DFT results

tetragonal P42/nmc ZrO2 with Y and V substituting 6.25% and 6.25% of the cations, respectively, 0 GPa, Zr28Y2V2O64 quasirandom supercell, single configuration
functional: r2SCAN+rVV10
effective coordination of Y atoms: 7.7
average bond distance of Y to its bonded neighbors: 2.313 angstrom
effective coordination of Zr atoms: 6.5
average bond distance of Zr to its bonded neighbors: 2.146 angstrom
effective coordination of V atoms: 4.0
average bond distance of V to its bonded neighbors: 1.744 angstrom